When shear displacement of 1/3[-12-10] across the (10-11) slip plane in hexagonal Mg in P6$_3$/mmc, #194 is calculated with PBEsol on r²SCAN geometries (remark: not checked against measurements), the unstable stacking fault energy (also relaxed sideways) is 301 mJ/m².
When RuCp2 adsorbed on α-quartz SiO2(0001) with 9.7 geminal silanols per nm² (coverage 0.70 per nm², intact) is calculated with RPBE-D3//r²SCAN+rVV10 (remark: the same calculation in r2SCAN+rVV10 missed its lab check), the adsorption energy (negative if bound) is -0.49 eV.
When gaseous TaMe⁺ (quartet, cation of: methyltantalum) is calculated with ωB97X-D3(BJ), the Ta-C distance is 2.055 Å.
When an inhibitor layer of CF3COOH (bound by CF3COOH → C2O2F3* + ½ H2) on clean TiN(100) (1.78 nm² cell) is calculated with RPBE//r²SCAN+rVV10 (remark: r2SCAN+rVV10 missed its lab check on layers' densities and losses), the saturation coverage (until sites run out or further molecules gain over 2.0 eV less than the first) is 5.6 molecules per nm².
We ran r²SCAN+rVV10 on free-standing GeO$_2$ in the rutile structure (P42/mnm, (101) slab, thickness = 6 cation layers) (2×1 cell, with 2 H2O taken up on each face per 46 Å² cell) (remark: not checked against measurements) and found that its energy relative to the bulk rutile (P42/mnm) phase and free H2O at 0 K is 172.7 meV per cation.
We ran DD-r²SCAN on a nearest-neighbor O$_\text{N}$–O$_\text{N}$ pair in zinc-blende BN (in its lowest form at each charge) (remark: the pair may not be bound; not checked against measurements) and found that its relaxation volume (charge +2, Fermi level at the valence band top) is 1.2 Å³, its relaxation volume (charge +2, Fermi level at the conduction band bottom) is 2.4 Å³, its slope of the formation energy with tensile biaxial strain in the (001) plane (charge +2, Fermi level at the valence band top, minimum over orientations) is -51 meV/%, its slope of the formation energy with tensile biaxial strain in the (001) plane (charge +2, Fermi level at the valence band top, maximum over orientations) is -49 meV/%, its slope of the formation energy with tensile strain under uniaxial stress along [110] (charge +2, Fermi level at the valence band top, minimum over orientations) is -31 meV/% and its slope of the formation energy with tensile strain under uniaxial stress along [110] (charge +2, Fermi level at the valence band top, maximum over orientations) is -21 meV/%.
When the gas-phase protolysis Cu(acac)2 + HI → Cu(acac)I + Hacac (Hacac: acetylacetone (enol), acac: acetylacetonate) is calculated with ωB97M-V//ωB97X-D3(BJ), the Eckart tunneling factor at the highest transition state (100 °C) is 1, the Eckart tunneling factor at the highest transition state (200 °C) is 1, the Eckart tunneling factor at the highest transition state (300 °C) is 1 and the Eckart tunneling factor at the highest transition state (400 °C) is 1.
We ran r²SCAN+rVV10 on a (110) superlattice of perovskite SrTiO3 and BaTiO3 (1 and 3 cation planes in turn, stress-free) (remark: not checked against measurements) and found that its energy relative to 0.25 perovskite SrTiO3 + 0.75 perovskite BaTiO3 is 18.7 meV per formula unit.
We ran r2SCAN meta-GGA on the (210) surface of MgO in Fm-3m (15.9 Å slab, relaxed in the 1×1 cell, cut between atomic planes 0.94 Å apart, with Mg and O outermost on both sides, for the outermost O atom) and found that its outward displacement from the bulk site is 0.02 Å, its lateral displacement from the bulk site is 0.16 Å, its Bader charge is -1.66 e and its shortest O-Mg distance is 1.983 Å.
We ran r2SCAN meta-GGA on Si3Ge (P-4m2) with Bi on 2.08% of the Ge sites (2.5×10²⁰ cm⁻³) (ordered alloy, periodic array of neutral dopants, at the undoped r2SCAN lattice, no spin-orbit coupling) (remark: the same calculation in HSE06 missed its lab check) and found that its optical effective mass along c (undoped host with as many electrons in rigid bands) is 0.328 m_e and its optical effective mass perpendicular to c (undoped host with as many electrons in rigid bands) is 0.521 m_e.
We ran r²SCAN+rVV10//rev-vdW-DF2 on the reaction CH$_3$CH$_2$OH* + Cl* → CH$_3$CH$_2$O* + HCl* on the W(110) surface (remark: not checked against measurements) and found that its reaction energy (each species adsorbed separately) is 0.92 eV.
We ran HSE06 hybrid DFT on the point defect Cr$_\text{Ga}$ in monoclinic Ga$_2$O$_3$ (charge +2, spin 1/2, on the Ga site with 4 O at a mean 1.84 Å, about Cs symmetry, nucleus: Cr with 4 O at 1.67 to 1.71 Å, part of the defect and with the most spin) (remark: transition-metal guests' couplings missed their lab check; the orbital term is left out, and may be large) and found that its principal ⁵³Cr hyperfine value (smallest in size) is 21.0 MHz, its principal ⁵³Cr hyperfine value (middle in size) is -30.3 MHz, its principal ⁵³Cr hyperfine value (largest in size) is 57.3 MHz and its core-polarization part of the isotropic ⁵³Cr hyperfine coupling is 52.7 MHz.
We ran HSE06 hybrid DFT on a dangling bond of Si3≡Si• type near the Si(001)/Si$_2$N$_2$O interface (1.0 Å into the Si from interface 2, total charge 0, reaction: Si-H → bare Si + H on a nearby anion) (remark: one path at one site in one model; this method missed its lab check) and found that its forward barrier is 2.60 eV, its reverse barrier is 1.30 eV and its reaction energy (final less initial state) is 1.30 eV.
We ran r²SCAN+rVV10 on the reaction Si-O + HBr → Si-Br + H-O of one molecule with one Si-O bond in Si$_2$N$_2$O in the amorphous state (mean over 3 typical bonds) (remark: barely checked against measurements; a learned potential made the glass; probably about 0.2 eV too low, to judge by coupled cluster on molecules; many such bonds gave no path; at some sites the attacked bond doesn't fully break) and found that its transition-state energy (relative to the free gas and the empty glass) is 3.55 eV and its activation barrier (from the molecule's lowest state beside the bond) is 1.41 eV.
We ran LAK on r²SCAN geometries on an H atom (of a hydroxyl; nearest O at 0.983 and 1.96 Å; its O has In at 2.11 Å (which has 6 O), In at 2.14 Å (6 O)) at interstitial H (charge -1; as a hydroxyl; nearest metals In at 2.6 Å, Ga at 2.7 Å, In at 2.7 Å, In at 3.1 Å and Zn at 3.2 Å) in amorphous In-Ga-Zn oxide (In:Ga:Zn = 10:1:1) (remark: such values missed their lab check, which had only other elements; a learned potential made the glass; metals trap two of the electrons, and in HSE06 such forms are almost never as stable as charge +1; includes a lasting rearrangement of the glass) and found that its quadrupole coupling C_Q of ²H is 0.241 MHz and its field-gradient asymmetry η is 0.07.
When free-standing 2H-WSe$_2$ monolayer with Ga at the W site is calculated with HSE06 hybrid DFT (remark: a charge is only barely stable; such values missed their lab check), the transition level above valence band (+1/0) is 0.02 eV, the transition level below conduction band (+1/0) is 2.05 eV, the transition level relative to the vacuum level (+1/0) is -5.45 eV, the transition level above valence band (-1/-2) is 1.99 eV, the transition level below conduction band (-1/-2) is 0.08 eV and the transition level relative to the vacuum level (-1/-2) is -3.48 eV.
When the gas-phase ion-pair formation e⁻ + CoCl2(SMe2) → CoCl(SMe2)⁺ + Cl⁻ + e⁻ is calculated with r²SCAN-D4//ωB97X-D3(BJ) (remark: not checked against measurements), the thermochemical threshold energy at 0 K is 7.39 eV.
We ran r2SCAN meta-GGA on a nearest-neighbor O$_\text{i}$–N$_\text{C}$ pair in 4H-CSi (4H polytype, charge +1, Cs symmetry, atom: the defect's O, with 1 C and 1 Si as neighbours) and found that its on-site force constant (stiffest axis, with all other atoms held) is 68.4 eV/Å², its on-site force constant (middle axis, with all other atoms held) is 15.9 eV/Å² and its on-site force constant (softest axis, with all other atoms held) is 3.45 eV/Å².
When a neutral Si atom on Ga's site in clean GaAs (110) facet (1.35 nm² cell) is calculated with r²SCAN+rVV10, the Bader charge of the Si atom (in the top atomic layer) is 0.82 e, the Bader charge of the Si atom (in the second atomic layer) is 1.17 e, the Bader charge of the Si atom (in the third atomic layer) is 1.16 e, the Bader charge of the Si atom (in the fourth atomic layer) is 1.21 e and the Bader charge of the Si atom (in the sixth atomic layer) is 1.17 e.
We ran GGA-PBEsol on the point defect Ir$_\text{i}$ in orthorhombic IrSi in Pnma, #62 (remark: the same calculation in r2SCAN missed its lab check on diffusion in compounds; the perfect crystal would probably distort at 0 K; a lower path may exist; the crystal distorts easily, so it may depend on the cell) and found that its migration barrier (along a) is 2.18 eV and its migration barrier (along c) is 2.18 eV.
When the point defect Tc$_\text{i}$ in Si-I (charge 0, spin 1/2, about D2d symmetry, nucleus: Si with 4 Si at 2.35 to 2.36 Å, 4.52 Å from the atom with the most spin, mean of 8 alike) is calculated with HSE06 hybrid DFT (remark: sensitive to the k-mesh; the isotropic part lacks core polarization), the principal ²⁹Si hyperfine value (smallest in size) is -16.7 MHz, the principal ²⁹Si hyperfine value (middle in size) is -17.3 MHz and the principal ²⁹Si hyperfine value (largest in size) is -19.3 MHz.
When an In atom (bonded to 5 O; 3.10 Å from the defect) at interstitial H (charge -1; as a hydroxyl; nearest metals Ga at 2.3 Å, Zn at 2.4 Å, Zn at 2.5 Å, Zn at 2.5 Å and In at 3.1 Å) in amorphous indium gallium zinc oxide with an atomic ratio of In:Ga:Zn = 1:1:2 is calculated with r2SCAN meta-GGA (remark: such values missed their lab check, which had only other elements; a learned potential made the glass; it may ionize in a larger cell; metals trap two of the electrons, and in HSE06 such forms are almost never as stable as charge +1), the quadrupole coupling C_Q of ¹¹⁵In is -276 MHz and the field-gradient asymmetry η is 0.62.
When an isolated neutral Ga–Ta atom pair (lowest electronic state found, relative to the separate atoms) is calculated with scalar-relativistic PBE0 (remark: not checked against measurements), the interaction energy (0.8 Å apart) is 448.0 eV and the interaction energy (0.9 Å apart) is 270.3 eV.
We ran RPBE + harmonic transition-state theory on rescaled r²SCAN geometries and vibrations on Cl migration by the interstitial mechanism in Rh in Fm-3m (under 1 bar of Cl2, as if the solution stayed dilute and no compound formed) (remark: not checked against measurements; the small cell strains the interstitial, raising its energy; the small cell strains the saddle, raising its energy) and found that its log10 of the permeability in atoms/(m s) (100 °C) is -71.7, its log10 of the permeability in atoms/(m s) (400 °C) is -31.9 and its log10 of the permeability in atoms/(m s) (800 °C) is -13.4.
When a Ga atom (neighbours O at 1.83, 1.84 and 1.88 Å; H at 1.58 Å; nearest metal Ga at 2.97 Å; 1.58 Å from the defect) at an O vacancy holding one H (charge 0; as H on metal; the missing O was bonded to 2 In and 1 Ga; nearest metals Ga at 1.8 Å, In at 2.3 Å, In at 2.6 Å, In at 3.7 Å and In at 3.7 Å) in indium gallium oxide (amorphous, 1 In per 1 Ga) is calculated with r2SCAN meta-GGA (remark: not checked against measurements; a learned potential made the glass; it may ionize in a larger cell; this method's Ga and In couplings were 30 to 70% too small in two measured radicals; the isotropic part lacks core polarization; this form is never the stable one in HSE06), the isotropic ⁶⁹Ga hyperfine coupling is 178 MHz, the principal ⁶⁹Ga hyperfine value (smallest in size) is 171 MHz, the principal ⁶⁹Ga hyperfine value (middle in size) is 171 MHz and the principal ⁶⁹Ga hyperfine value (largest in size) is 194 MHz.
We ran r2SCAN meta-GGA on an O atom (bonded to 1 In, 1 Ga and 1 Zn; 3.19 Å from the defect) at an O vacancy (charge +2; the missing O was bonded to 1 In, 1 Ga and 1 Zn; nearest metals Zn at 2.3 Å, Ga at 2.7 Å, In at 3.0 Å, In at 3.1 Å and Ga at 3.4 Å) in amorphous In-Ga-Zn oxide (In:Ga:Zn = 2:1:2) (remark: such values missed their lab check; a learned potential made the glass; the sign means little, as η is near 1) and found that its quadrupole coupling C_Q of ¹⁷O is 5.22 MHz and its field-gradient asymmetry η is 0.90.
When CH3C(CH2)N adsorbed on Ni/Si-terminated NiSi(010) (axes b < a < c) is calculated with rev-vdW-DF2, the shortest bond from adsorbate C to surface Si is 2.00 Å, the shortest bond from adsorbate N to surface Si is 1.84 Å, the C-H bond length within the adsorbate is 1.10 Å, the longest C-C bond length within the adsorbate is 1.50 Å and the C-N bond length within the adsorbate is 1.32 Å.
When the reaction GeH4(g) → GeH3* + H* (dissociative adsorption; GeH3 goes to the P atom and H to the Si atom) at the two atoms of one dimer (bare Si and bare P) on clean (001) surface of silicon with 2×1 periodicity (2.36 nm² cell) is calculated with transition-state theory on r²SCAN+rVV10 (remark: this method missed its lab check on barriers), the log10 of the rate of crossing the barrier in s⁻¹ (from the gas at 1 Torr, per free site, 400 °C) is 1.3, the log10 of the rate of crossing the barrier in s⁻¹ (from the gas at 1 Torr, per free site, 600 °C) is 1.7, the log10 of the rate of crossing the barrier in s⁻¹ (from the gas at 1 Torr, per free site, 800 °C) is 2.0 and the log10 of the rate of crossing the barrier in s⁻¹ (from the gas at 1 Torr, per free site, 1000 °C) is 2.3.
When a surface Zn atom (bonded to 3 O, and to O of the adsorbate; 1.6 Å below the adsorbate-free surface's top heavy atom) beside intact adsorbed H2O on clean a-InGaZnO$_4$ slab (coverage 0.86 per nm²) is calculated with r²SCAN+rVV10 (remark: one small patch, and a learned potential made the glass; at best metastable, as a reacted form is lower), the shortest bond length Zn-O is 1.89 Å, the longest bond length Zn-O is 2.03 Å and the bond length Zn-O (to the adsorbate) is 2.03 Å.
When the initial uptake of bis(diethylamino)silane with no inhibitor on bare W(110) vs. amorphous Si$_3$N$_4$, NH$_2$ and NH densities 4.3 and 4.3 nm⁻² (precursor at 10 Pa) is calculated with transition-state theory on r²SCAN+rVV10 (no better than guessing on published processes) (remark: this method missed its lab check on sticking probabilities; first steps on ideal surfaces, not a film's selectivity; one patch of a glass that a learned potential made; the slab has a lower form; this approach missed its lab check on selectivity; uptake on W(110) may be too high), the log10 of the uptake rate on W(110) over that on Si3N4 (150 °C) is 13.0, the log10 of the uptake rate on W(110) over that on Si3N4 (250 °C) is 11.9 and the log10 of the uptake rate on W(110) over that on Si3N4 (350 °C) is 11.2.
When one N2 molecule in amorphous SiN:H network in which H makes up 20% of the atoms (Si$_{44}$N$_{62}$H$_{26}$ cell) (at one cell's bottleneck, in a ring of 6 Si and 6 N atoms, centred 1.07 Å from the nearest atom of the undisturbed glass, closest contact N to H 2.14 Å) is calculated with r²SCAN+rVV10 (remark: the glass is a bond-switching model; for the intact gas, which may also react with the glass), the length of the hop over the barrier is 5.3 Å, the largest net move of an atom of the glass in the hop over the barrier is 0.9 Å, the barrier of that single hop from its shallower side (at coarser settings) is 1.46 eV and the barrier of that single hop from its deeper side (at coarser settings) is 3.23 eV.
When a Hf atom (in Cl3Hf; bonded to 3 Cl, and to 3 N of the surface) of the adsorbed product of the step HfCl4 → HfCl3* + Cl* on bare β-Si3N4(0001) (coverage 0.67 per nm²) is calculated with r²SCAN+rVV10 (remark: the surface is metastable, as it has a lower form; the product may have lower forms), the shortest bond length Hf-Cl is 2.63 Å, the longest bond length Hf-Cl is 2.67 Å, the shortest bond length Hf-N (to the surface) is 2.07 Å, the longest bond length Hf-N (to the surface) is 2.12 Å and the height above the adsorbate-free surface's top heavy atom is 0.5 Å.